Simulation summary

r2SCAN run on WSi2 (C11b), (311) twin boundary finished: site-to-nucleus distance of the largest interstitial site = 2.20 angstrom
r2SCAN run on the Σ29 (520)[001] symmetric tilt grain boundary in diamond-cubic Si finished: site-to-nucleus distance of the largest interstitial site = 2.58 angstrom
r2SCAN run on Σ13 (31-40)[0001] symmetric tilt grain boundary in hcp Zr (remark: r2SCAN puts another bulk phase lower; may depend on the cell's size; the boundary is a wide layer) finished: site-to-nucleus distance of the largest interstitial site = 2.26 angstrom
r2SCAN run on a fault with a vector of about [0.32 -0.5 0.18], which began as the Al-rich antiphase boundary on (1 0 1) with displacement vector 1/2[1 -1 0] in L12 Al3Sc (remark: it slid to another displacement vector as it relaxed) finished: site-to-nucleus distance of the largest interstitial site = 2.04 angstrom
r2SCAN run on asymmetric 43.2° grain boundary (5 -8 4)/(-10 -2 1) (Σ35) in CsCl-type IrAl finished: site-to-nucleus distance of the largest interstitial site = 2.15 angstrom
r2SCAN run on (111)/[1-10] symmetric tilt GB of rutile SnO2 finished: site-to-nucleus distance of the largest interstitial site = 2.05 angstrom
r2SCAN run on asymmetric 21.8° grain boundary (1 -5 3)/(1 -17 5) (Σ21) in bcc Mo finished: site-to-nucleus distance of the largest interstitial site = 2.19 angstrom
r2SCAN run on Σ19 [1-10] symmetric tilt boundary on (116) planes in face-centered cubic Rh finished: site-to-nucleus distance of the largest interstitial site = 2.12 angstrom
r2SCAN run on asymmetric 81° grain boundary (4 -1 -3)/(2 -1 -15) in D023 Al3Zr finished: site-to-nucleus distance of the largest interstitial site = 2.37 angstrom
r2SCAN run on the Σ25 (534)[11-2] symmetric tilt grain boundary in bcc Fe (remark: r2SCAN probably overstates its magnetism) finished: site-to-nucleus distance of the largest interstitial site = 1.86 angstrom
r2SCAN run on Σ65 (970)[001] symmetric tilt grain boundary in bcc W finished: site-to-nucleus distance of the largest interstitial site = 2.04 angstrom
r2SCAN run on symmetric Σ13 [0001] tilt boundary on (31-40) planes in AlB2-type TiB2 finished: site-to-nucleus distance of the largest interstitial site = 1.78 angstrom